DFT results

B4 C1 O4 in I4̄, external pressure of 10 GPa
functional: hybrid DFT (HSE06)
calculated E_gap: 7.06 eV

RhPt in Pmmn
functional: OFR2
formation energy per atom: -0.02 eV/atom

As1 Ba2 P1 Zr2 in Imma
functional: HSE03
near-Fermi-level density of states (DOS, window half-width ≈ 0.4 eV): 0.664 states/eV per atom

dialuminum triselenide in Cc, +2% (001) biaxial strain
functional: DFT (r2SCAN)
length of lattice vector a: 12.05 Å
b-axis lattice constant: 6.912 Å
unit-cell parameter c: 7.386 Å
volumetric mass density: 3.689 g/cc
average nearest-neighbor distance ⟨d_NN⟩: 2.366 Å
shortest Al–neighbor distance in the first coordination shell: 2.321 Å
measured: unstrained Al2Se3 (monoclinic, Cc): density 3.91 g/cm³